MnPdP (P4/nmm), (100) surface, film 7.3 angstroms in thickness / DFT-PBEsol (remark: doubtful) / DOS within ~0.2 eV of E$_{F}$: 0.663 states/eV per atom
AuInSn$_{2}$ (R3m), (11$\bar{2}$0) surface, film 8.7 angstroms in thickness / DFT-r2SCAN / surface formation energy: 0.41 J/m^2